Computed values

Compound	System	Method	Remark	Result
COOH* dissociation into CO* and OH* on the Al/Ru-terminated RuAl(110) surface	-	rev-vdW-DF2	not checked against measurements	energy of reaction with all species adsorbed separately -1.27 eV
α-cristobalite SiO2(101) surface with 4.9 single silanol groups per nm²	band of the O-H stretch of hydrogen-bonded OH bonded to Si (one mode per cell) at the reacting site before the step O-Hf(OMe)3* + H2S → O-Hf(OMe)2(SH)* + MeOH (earlier: Hf(OMe)4 monomer binds at O-H and loses OMe as MeOH), cell area 1.6 nm²	r2SCAN+rVV10	such values missed their lab check in r2SCAN+rVV10	wave number (harmonic) 3384 cm-1; ν̃_harm with H replaced by ²H 2473 cm-1